DFT results

CHCHCHCCH(a) → CHCCHCHC(a) + H(a) on the Cu(111) facet by optB88-vdW//rev-vdW-DF2 (remark: the same calculation in rev-vdW-DF2 missed its lab check) -> activation barrier relative to the adsorbed reactant 1.16 eV
reaction Mo(N(CH3)2)3(NH3)* → Mo(N(CH3)2)2(NH3)* + N(CH3)2* on Mo/N-terminated β-Mo2N(001) by optB88-vdW//rev-vdW-DF2 (remark: the same calculation in rev-vdW-DF2 missed its lab check) -> activation barrier relative to the adsorbed reactant 0.15 eV
elementary step SiF₂I* → SiFI* + F* over the silicon-terminated (021) facet of C49-phase TiSi₂ (axis convention a < c < b) by rev-vdW-DF2 (remark: this method missed its lab check; a pose with a barely broken bond is lower) -> activation barrier relative to the adsorbed reactant 0.64 eV
elementary step Si₂H₆* → SiH₃SiH₂* + H* on (CH₃)₃CN-covered Mo(110) with 1.7 preadsorbed (CH₃)₃CN per nm², in-plane cell area 1.75 nm² by RPBE//rev-vdW-DF2 (remark: an adsorbed state may be short-lived; only a state on top of the layer, and a chemisorbed one may have been missed; it may split as it lands; the saddle is mainly another motion than the bond's breaking; the reactant is unbound in this method, so this means little) -> activation barrier relative to the adsorbed reactant 0.38 eV
reaction Co(CH3C(CH2)CH3)Cl* → CoCl* + CH3C(CH2)CH3* on Al/Co-terminated CoAl(110) by rev-vdW-DF2 (remark: this method missed its lab check; the saddle has no imaginary mode on a rigid slab; the program warned about an electronic state) -> activation barrier relative to the adsorbed reactant 0.69 eV
CH₃CH(C)NCHCNCCH₂(a) → CH₃CH(C)NCHCNCCH(a) + H(a) on the Ni(111) facet by rev-vdW-DF2 (remark: this method missed its lab check; close to its periodic image, so may depend on the cell's size) -> activation barrier relative to the adsorbed reactant 0.64 eV
SiI₃* → SiI₂* + I* on the Si-terminated tetragonal WSi₂(112) surface by RPBE//rev-vdW-DF2 -> activation barrier relative to the adsorbed reactant 0.50 eV
elementary step CH₃CO* + * → CH₃* + CO* on Rh(111) by RPBE//rev-vdW-DF2 -> activation barrier relative to the adsorbed reactant 1.25 eV
CH₃NH₂(a) → CH₃NH(a) + H(a) on the Ru(101̄1) facet by r2SCAN+rVV10//rev-vdW-DF2 (remark: the same calculation in rev-vdW-DF2 missed its lab check) -> activation barrier relative to the adsorbed reactant 0.87 eV, apparent activation barrier, referenced to the gas-phase reactant -0.69 eV
NBN(a) → BN(a) + N(a) on the Ir(211) facet by rev-vdW-DF2 (remark: this method missed its lab check; the barrier may be too low, as DFT didn't follow the whole path) -> activation barrier relative to the adsorbed reactant 0.57 eV
the reaction Al(N(CH3)2)Cl2* → AlCl2* + N(CH3)2* on Al-terminated θ-CuAl2(001) by r2SCAN+rVV10//rev-vdW-DF2 (remark: the same calculation in rev-vdW-DF2 missed its lab check) -> activation barrier relative to the adsorbed reactant 1.22 eV, apparent activation barrier, referenced to the gas-phase reactant -1.24 eV
the reaction HCO* → CH* + O* on Co(0001) by optB88-vdW//rev-vdW-DF2 (remark: the same calculation in rev-vdW-DF2 missed its lab check) -> activation barrier relative to the adsorbed reactant 0.67 eV